Calculations on Pd9Ga2Sn (space group P4/mmm) with DFT (r2SCAN) yield an absorption of a small sphere in water (400 to 700 nm) of 13 μm²/μm³ and an absorption of a small sphere in water (700 to 1350 nm) of 3.4 μm²/μm³.
With DFT (r2SCAN), we obtain for L12 Pt3Ag (space group Pm-3m) an absorption of a small sphere in water (400 to 700 nm) of 14 μm²/μm³ and an absorption of a small sphere in water (700 to 1350 nm) of 2.3 μm²/μm³.
With DFT (r2SCAN), we obtain for Ca$_{4}$In$_{3}$Si (space group #25) an absorption of a small sphere in water (400 to 700 nm) of 23 μm²/μm³ and an absorption of a small sphere in water (700 to 1350 nm) of 6.3 μm²/μm³.
Calculations on CaCu$_{2}$Ga$_{2}$Sc (space group #164) with DFT (r2SCAN) yield an absorption of a small sphere in water (400 to 700 nm) of 19 μm²/μm³ and an absorption of a small sphere in water (700 to 1350 nm) of 6.3 μm²/μm³.
Calculations on C$_{2}$GeZr$_{4}$ (space group #63) with DFT (r2SCAN) yield an absorption of a small sphere in water (400 to 700 nm) of 13 μm²/μm³ and an absorption of a small sphere in water (700 to 1350 nm) of 6.7 μm²/μm³.
With DFT (r2SCAN), we obtain for Y6RhPt5 (space group Immm) an absorption of a small sphere in water (400 to 700 nm) of 30 μm²/μm³ and an absorption of a small sphere in water (700 to 1350 nm) of 7.2 μm²/μm³.
With DFT (r2SCAN), we obtain for Ge$_{2}$RhRuY$_{2}$ (space group #26) an absorption of a small sphere in water (400 to 700 nm) of 15 μm²/μm³ and an absorption of a small sphere in water (700 to 1350 nm) of 5.7 μm²/μm³.
Calculations on Au$_{3}$CuGa$_{2}$ (space group #59) with DFT (r2SCAN) yield an absorption of a small sphere in water (400 to 700 nm) of 15 μm²/μm³ and an absorption of a small sphere in water (700 to 1350 nm) of 2.8 μm²/μm³.
Calculations on double hexagonal close-packed iron(I) hydride with DFT (r2SCAN) yield an absorption of a small sphere in water (400 to 700 nm) of 16 μm²/μm³ and an absorption of a small sphere in water (700 to 1350 nm) of 6.6 μm²/μm³.
With DFT (r2SCAN), we obtain for Mg$_{3}$PdSi$_{2}$Y$_{3}$ (space group #189) an absorption of a small sphere in water (400 to 700 nm) of 15 μm²/μm³ and an absorption of a small sphere in water (700 to 1350 nm) of 5.6 μm²/μm³.
Calculations on GaRhY (space group #62) with DFT (r2SCAN) yield an absorption of a small sphere in water (400 to 700 nm) of 17 μm²/μm³ and an absorption of a small sphere in water (700 to 1350 nm) of 5.3 μm²/μm³.
Calculations on RhPdPt2 (space group P4/mmm) with DFT (r2SCAN) yield an absorption of a small sphere in water (400 to 700 nm) of 10 μm²/μm³ and an absorption of a small sphere in water (700 to 1350 nm) of 2.1 μm²/μm³.